[HSE] monoclinic ZnMg7O8 (Cm), neutral Mg vacancy (site 6 of 7), relative to the pure elements, supercell of 32 atoms: E_form = 8.96 eV
[HSE] LaTa3O9 (Pnma), neutral La interstitial, 52-atom cell, from the pure elements (remark: doubtful: it includes the strain energy of another functional's geometry): E_form = 0.87 eV
[GGA-PBEsol] hexagonal Ni7Ti (P-6m2), neutral antisite Ti on the Ni sublattice (site 1 of 3), Ni-rich limit, 24-atom supercell: E_form = -0.66 eV
[SevenNet-0 (machine-learned potential)] Pb5HgTe6 (C2/m), neutral Pb vacancy (site 3 of 3), 36-atom cell, from the pure elements (remark: doubtful: the cell's symmetry or starting geometry may have kept it from a lower structure): E_form = 1.10 eV
[DFT-LDA] hexagonal VTi2C (P63/mmc), neutral C vacancy, relative to the pure elements, supercell of 32 atoms (remark: doubtful: it includes the strain energy of another functional's geometry): E_form = 1.95 eV
[GGA-PBEsol] trigonal Sr3SSe2 (P-3m1), neutral S self-interstitial, relative to the pure elements, supercell of 24 atoms: E_form = 1.28 eV
[GAM] CaLa2SbN (P4/mmm), neutral O interstitial, 30-atom cell, from the pure elements (remark: doubtful: it includes the strain energy of another functional's geometry): E_form = -2.76 eV
[GGA-PBEsol] triclinic Al2Ga3InAs6 (P1), neutral As self-interstitial, relative to the pure elements, supercell of 24 atoms: E_form = 2.86 eV
[DFT-LDA] cubic Mn2GeS4 (Fd-3m), neutral antisite Ge on the Mn sublattice, relative to the pure elements, supercell of 28 atoms (remark: doubtful: it includes the strain energy of another functional's geometry): E_form = -0.06 eV
[r2SCAN+D4] Al3GaN3Sb, neutral Sb vacancy in a sheet, relative to the pure elements, supercell of 32 atoms (remark: doubtful: it includes the strain energy of another functional's geometry): E_form = 0.17 eV
[vdW-DF2] tetragonal FeSr2O3F (I4mm), neutral Sr vacancy (next to 4 F and 5 O), relative to the pure elements, supercell of 28 atoms (remark: doubtful: it includes the strain energy of another functional's geometry): E_form = 5.93 eV
[GGA-PBEsol] trigonal Nb2TiZrN4 (P3m1), neutral N vacancy (next to 3 Nb and 3 Zr), relative to the pure elements, supercell of 32 atoms: E_form = 3.28 eV
[MS2] Si2GeSn (I212121), neutral Sn vacancy, 32-atom cell, from the pure elements (remark: doubtful: it includes the strain energy of another functional's geometry): E_form = 3.53 eV
[r2SCAN+SOC] Ge7Si4C3 (R3m), neutral Ge vacancy (site 2 of 7), 42-atom cell, from the pure elements (remark: doubtful: it includes the strain energy of another functional's geometry): E_form = 1.61 eV
[MACE-MPA-0 (machine-learned potential)] tetragonal Au2CaSr2 (P4/mbm), neutral Au vacancy, relative to the pure elements, supercell of 40 atoms: E_form = 1.68 eV
[MACE-MPA-0 (machine-learned potential)] YPt2Zn (P4/mmm), neutral Zn-on-Y antisite, 32-atom cell, from the pure elements: E_form = 1.91 eV